Simulation summary

fluorinated bixbyite In2O3(111), with 10.1 F per nm², surface In atom (bonded to 3 O and 4 F; 1.9 Å below the surface's top heavy atom) by r²SCAN+rVV10 (remark: one of several forms of this termination) -> shortest In–O bond length 2.09 Å, length of the longest indium–oxygen bond 2.40 Å, shortest In–F bond length 2.11 Å, length of the longest indium–fluorine bond 2.27 Å
V_O defect in amorphous In-Ga-Zn oxide, In/Ga/Zn = 1/1/4, sample average by HSE06 + transition-state theory with r²SCAN prefactors (remark: a learned potential made the glass; not checked against measurements) -> log₁₀(D / cm² s⁻¹) in charge state +2 at 100 °C -21.8, log₁₀(D / cm² s⁻¹) in charge state +2 at 200 °C -17.4, log₁₀(D / cm² s⁻¹) in charge state +2 at 300 °C -14.5, log₁₀(D / cm² s⁻¹) in charge state +2 at 400 °C -12.5
clean Ru(0001), reaction Hf(OtBu)4 → Hf(OtBu)3* + OtBu* (Hf(OtBu)4 = tetrakis(tert-butoxo)hafnium) at a full inhibitor layer of ethanol (bound by EtOH → C2H5O* + ½ H2; 5.7 per nm²), less one molecule per cell,, lateral cell area: 1.57 nm² by optB88-vdW//r²SCAN+rVV10 (remark: not checked against measurements; from a constrained structure, not a true saddle; the inhibitors move aside, over an unknown barrier) -> E_TS − E(separated reactants) 2.35 eV, surface reaction barrier starting from the adsorbed state 3.53 eV, shift of the transition-state energy by the inhibitor, inhibited less uninhibited surface, each at its best site 4.28 eV
amorphous InGaZnO4 (cooled at 270 K/ps), O atom (neighbours Zn at 1.96 Å (which has 4 O), Zn at 1.98 Å (5 O), In at 2.08 Å (4 O), Zn at 2.13 Å (4 O); 3.28 Å from the defect) at an O vacancy (charge +1; the missing O was bonded to 2 In and 1 Ga; nearest metals In at 1.1 Å, In at 2.4 Å, Ga at 2.9 Å, Ga at 3.3 Å and Zn at 3.7 Å) by HSE06 on r²SCAN geometries (remark: not checked against measurements; a learned potential made the glass; the structure isn't a minimum in HSE06; this form is never the stable one in HSE06) -> contact hyperfine parameter for O-17 -51.8 MHz, principal ¹⁷O HFCC (smallest in magnitude) -38.5 MHz, intermediate-magnitude principal value of the ¹⁷O hyperfine tensor -38.8 MHz, largest-magnitude principal component of the oxygen-17 hyperfine interaction -78.1 MHz
MoO₃ → MoO₂ + O (gas phase) by CCSD(T)//ωB97X-D3(BJ) (remark: not checked against measurements; some of this molecule's thresholds have a large triples correction) -> bond dissociation energy at 0 K 5.98 eV
outward diffusion of C at the W(110) surface, 1.8 C atoms/nm², from its most stable site 2.15 to 4.3 Å deep to that up to 2.15 Å deep by r²SCAN+rVV10 + harmonic transition-state theory on rescaled rev-vdW-DF2 geometries and vibrations -> log10 k (k in s⁻¹) at 200 °C -6.1, log10 k (k in s⁻¹) at 300 °C -2.7, log10 k (k in s⁻¹) at 400 °C -0.4
reaction SiF* + H* → HF* + Si* on Si/Ti-terminated C54-TiSi2(131) (axes a < b < c) by harmonic transition-state theory on optB88-vdW//rev-vdW-DF2 (remark: the same calculation in rev-vdW-DF2 missed its lab check on barriers; only an estimate, as no saddle converged) -> 200 °C forward rate constant per site at unit coverages, log10(k/s⁻¹) 5.7, 300 °C forward rate constant per site at unit coverages, log10(k/s⁻¹) 6.9, 400 °C forward rate constant per site at unit coverages, log10(k/s⁻¹) 7.7, log10 of the site-normalized backward rate constant in s⁻¹ at unit coverages, 300 °C 11.9
silicon (100) surface in the 2×1 reconstruction with one fluorine atom at each end of every dimer, etch step (*Si)2(*SiF)SiF + F2(g) → (*Si)(*SiF)SiF2 + *SiF (F2 breaking the Si-Si back bond; doped with As; As in place of a subsurface Si, two bonds from the site), periodic slab with a lateral area of 1.18 nm² by RPBE//r²SCAN+rVV10 (remark: not checked against measurements; a state is metallic, and so sensitive to the k-mesh; for very heavy doping, and the dopant's effect is uncertain by about 0.1 eV) -> reaction energy from separated reactants to product -6.04 eV
t-HfO₂ (110) slab in vacuum (P42/nmc, 6 cation layers), orientation given for a 3.6 × 3.6 × 5.2 Å bulk cell, each surface carrying 1 adsorbed HCl per 26 Å² by LDA on r²SCAN+rVV10 geometries (remark: not checked against measurements) -> E(parent bulk) − E(monoclinic P21/c bulk) 114.6 meV per cation
MoOCl₃ → MoOCl₂ + Cl (gas phase) by CCSD(T)//ωB97X-D3(BJ) (remark: not checked against measurements; some of this molecule's thresholds have a large triples correction) -> bond dissociation energy at 0 K 3.28 eV
gas-phase ligand exchange Ti(N(CH3)2)4 + AlCl3 → Ti(N(CH3)2)3Cl + Al(N(CH3)2)Cl2 by PW6B95-D3(BJ)//ωB97X-D3(BJ) (remark: not checked against measurements) -> reaction enthalpy ΔH_r (298 K) -59.4 kJ/mol
gas-phase dissociative electron attachment e⁻ + AlCl2(NMe2) → AlCl2⁻ + NMe2 by B2GP-PLYP-D3(BJ)//ωB97X-D3(BJ) (remark: not checked against measurements) -> minimum energy thermochemically required for the reaction at 0 K 1.77 eV
gaseous Ni(PH3)⁺, doublet, cation of: (phosphine)nickel by ωB97X-D3(BJ) -> Ni–P distance 2.249 Å
monoclinic (P21/c) ZrO2 with Gd on 12.5% of the cation sites, Ge on 6.25% of the cation sites and compensating vacancies on 3.12% of the O sites, stress-free, one quasi-random Zr26Gd4Ge2O62 cell by r²SCAN+rVV10 (remark: not checked against measurements) -> smallest pseudocubic lattice constant 5.154 Å, length of the middle pseudocubic axis 5.200 Å, longest pseudocubic lattice constant 5.379 Å
hexagonal BN, boron-site molybdenum by hybrid DFT (HSE06) -> distance between Mo and its nearest neighbor N in the +2 charge state 1.82 Å, displacement of Mo from the lattice site in charge state +2 1.06 Å, distance between Mo and its nearest neighbor N in the +1 charge state 1.88 Å, displacement of Mo from the lattice site in charge state +1 1.15 Å, distance between Mo and its nearest neighbor N in the 0 charge state 1.97 Å, displacement of Mo from the lattice site in charge state 0 1.24 Å
cleavage of the Si–F bond in the Si(SiH₃)₃–F cluster model of halogen-etched silicon by OH⁻ in aqueous solution, 3 extra explicit H2O, [etchant] = 1 M, associative pathway by ωB97M-V/SMD//B3LYP-D4 (remark: this method missed its lab check; the change with temperature is unreliable; rough, as its top isn't a saddle) -> ΔG‡(80 °C, largest rise from reactants or any earlier minimum) 29.0 kJ/mol, log10 of the reaction rate per bond in 1/s from the Eyring equation at 80 °C with 1 M etchant 8.6